Simulation summary

[DFT (PBEsol)] TiSiC2 (space group P-4m2), (110) biaxial strain, ε = -2%: mean electron mass = 0.50 electron masses
[DFT-LDA] MgAg2Cd (space group Fm-3m): density of states within about 0.2 eV of the Fermi level = 0.253 states/eV per atom, mean Fermi velocity = 13.94 10⁵ m/s
[DFT (PBEsol)] Sc2Ge (space group P6_3/mmc): volume = 19 Å³ per atom
[EAM (force field)] TaW2Mo (space group Pmmm): lowest optical phonon at the zone centre (negative if imaginary) = 119.8 cm⁻¹